Computed values

* Li4ClF3 [Pm-3m]: GGA-PBEsol (remark: doubtful: the cell and its end members may not have kept one structure) energy relative to the composition-weighted average of LiCl and LiF in their Fm-3m forms 163.1 meV per atom